First-principles data

Al4B3P7 (Imm2, #44)
functional: PBEsol
longitudinal sound velocity vl (polycrystalline): 8.803 km s⁻¹
isotropic aggregate VS: 5.144 km s⁻¹
ΘD (elastic): 670.6 K

HgNi2Co (P4/mmm, #123), fixed CoNi2Zn cell
functional: r²SCAN
longitudinal sound velocity vl (polycrystalline): 5.996 km s⁻¹
isotropic aggregate VS: 2.789 km s⁻¹
ΘD (elastic): 418.8 K

GaGeP (P3m1, #156)
functional: PBEsol
longitudinal sound velocity vl (polycrystalline): 5.669 km s⁻¹
isotropic aggregate VS: 3.367 km s⁻¹
ΘD (elastic): 402.3 K

FeV2 (I4/mmm, #139), fixed V2Ru cell
functional: PBEsol
longitudinal sound velocity vl (polycrystalline): 5.810 km s⁻¹
isotropic aggregate VS: 3.167 km s⁻¹
ΘD (elastic): 447.6 K

NaWF6 (Fm-3m)
functional: PET-OMat-S (machine-learned potential)
longitudinal sound velocity vl (polycrystalline): 3.159 km s⁻¹
isotropic aggregate VS: 1.616 km s⁻¹
ΘD (elastic): 200.9 K

Pt3Fe (R-3m, #166), fixed MoPt3 cell
functional: PBEsol
longitudinal sound velocity vl (polycrystalline): 4.057 km s⁻¹
isotropic aggregate VS: 1.997 km s⁻¹
ΘD (elastic): 270.6 K

CoNi3S4 (P-43m)
functional: PET-OMat-S (machine-learned potential)
longitudinal sound velocity vl (polycrystalline): 3.855 km s⁻¹
isotropic aggregate VS: 2.028 km s⁻¹
ΘD (elastic): 263.4 K

Ge4Te3Se (Pm-3m, #221)
functional: PBEsol
longitudinal sound velocity vl (polycrystalline): 4.333 km s⁻¹
isotropic aggregate VS: 2.707 km s⁻¹
ΘD (elastic): 304.7 K